Computed values

* GeSb₂Se₄, neutral selenium-on-germanium antisite defect (SeGe) in a sheet, 28-atom supercell: rev-vdW-DF2 (remark: doubtful) CBM depth below vacuum 4.81 eV
* rutile germania (P4₂/mnm, no. 136), (001)-oriented surface, 4.3 Å thick film: PBEsol+D3(BJ) CBM depth below vacuum 6.19 eV